DFT results

crystal & symmetry & case & functional & result & experimental value \\
\hline
C1 Mo2 N3 Zr2 & Imm2, orthorhombic & - & r2SCAN & density of states within about 0.2 eV of the Fermi energy 0.415 states/eV per atom & - \\
CuBi & Pmma & - & vdW-DF3-opt2 & density of states within about 0.2 eV of the Fermi energy 0.332 states/eV per atom & - \\
rock salt YAs & Fm$\bar{3}$m, cubic & - & PBEsol+SOC & density of states within about 0.2 eV of the Fermi energy 0.117 states/eV per atom & - \\
Cr$_5$Mo$_2$ intermetallic & I4/mmm, tetragonal & - & vdW-DF2 & density of states within about 0.2 eV of the Fermi energy 0.874 states/eV per atom & - \\
As1 Te1 U1 & P4/nmm, tetragonal & under biaxial strain of +4.5% in the (001) plane, other dimensions fixed & AM05 & density of states within about 0.2 eV of the Fermi energy 3.139 states/eV per atom; spin polarization ratio near the Fermi energy 90.21 %; maximum spin magnetic moment on a single atom 2.146 μ_B; energy relative to the unstrained structure 52.36 meV/atom; mean biaxial stress (tension positive) 7.106 GPa & unstrained As1 Te1 U1 (I4/mmm): ordered moment 1.29 μB (for U, neutron diffraction) \\
NbRu4Al3 & Cmmm & +1.6% biaxial strain in the (100) plane & TPSS & density of states within about 0.2 eV of the Fermi energy 0.477 states/eV per atom & - \\
VRuCoAl intermetallic & P4mm, tetragonal & - & mBEEF & density of states within about 0.2 eV of the Fermi energy 0.481 states/eV per atom; mean carrier speed at the Fermi energy 1.984 10⁵ m/s; spin polarization ratio near the Fermi energy 85.01 %; maximum spin magnetic moment on a single atom 1.068 μ_B & - \\
delta-TaNi$_3$ & - & (001) in-plane biaxial strain of -1.5% & WC & density of states within about 0.2 eV of the Fermi energy 0.600 states/eV per atom & - \\
zirconium sulfide (ZrS) & P4/nmm, tetragonal & (110) in-plane biaxial strain of -1.5% & HSE06 & density of states within about 0.2 eV of the Fermi energy 0.464 states/eV per atom & - \\
CaWMnP₂ & I4̄m2 & uniaxial strain ∥ [100]: +2% & MVS & density of states within about 0.2 eV of the Fermi energy 0.456 states/eV per atom; spin polarization ratio near the Fermi energy -16.00 %; maximum spin magnetic moment on a single atom 3.147 μ_B & - \\
cobalt palladium nickel silicide (CoPd$_2$NiSi$_4$) & Pm, monoclinic & - & PBEsol & density of states within about 0.2 eV of the Fermi energy 0.262 states/eV per atom & - \\
Hf$_3$Fe$_2$Cu intermetallic & P4/mmm, tetragonal & - & MS-PBEl & density of states within about 0.2 eV of the Fermi energy 0.465 states/eV per atom & - \\